First-principles data

With r2SCAN+rVV10, we obtain for Ba2TiSe5 (#14) an electron mass (along b) of 3.8 m_e, an electron mass (at 3° from a) of 4.5 m_e and an electron mass (at 3° from the normal to the ab plane) of 11 m_e. With r2SCAN, we obtain for Cr2AlSi3 (P4mm) an elastic constant (C11) of 263 GPa, an elastic constant (C12) of 183 GPa, an elastic constant (C13) of 107 GPa, an elastic constant (C33) of 384 GPa, an elastic constant (C44) of 211 GPa and an elastic constant (C66) of 179 GPa. With r2SCAN, we obtain for PdAgSn2 (#164) a mean Bader basin volume (Pd) of 20.0 Å³, a mean Bader basin volume (Ag) of 20.6 Å³ and a mean Bader basin volume (Sn) of 22.8 Å³. Calculations on Ta4Cr3 (P6/mmm) with r2SCAN yield a formation energy of 0.07 eV per atom. Calculations on CsCoRhSe3 (#11) with r2SCAN+rVV10 yield a volume of 24.8 Å³ per atom. With r2SCAN, we obtain for Mn2Pd3Al (P2/m) a states at the Fermi level of 0.33 per eV per atom. Calculations on Sr2In2Ge3 (C2/m) with r2SCAN yield a formation energy of -0.49 eV per atom. With r2SCAN+U, we obtain for cubic Rb2KFeF6 a site moments (Fe) of 4.09 μB and a site moments (F) of 0.09 μB.